Crystal & System & Method & Magnetic moment within the Zn's atomic spheres (at 12.76 fs) [μB] & Magnetic moment within the Zn's atomic spheres (at 23.02 fs) [μB] & Magnetic moment within the Zn's atomic spheres (at 36.45 fs) [μB] & Magnetic moment within the Zn's atomic spheres (at 49.23 fs) [μB] & Magnetic moment within the Zn's atomic spheres (at 67.81 fs) [μB] & Magnetic moment within the Zn's atomic spheres (at 91.54 fs) [μB] \\
\hline
bare zinc-blende ZnS(110) & recoil ejection of Zn from the surface, 7.413 eV Zn recoil perpendicular to and away from the surface, site 0.56 Å below the outermost atom, 3 Zn–S surface bonds, cell area 1.22 nm², 0 K, one run & r2SCAN molecular dynamics & 0.00 & 0.00 & 0.00 & 0.00 & 0.00 & 0.32 \\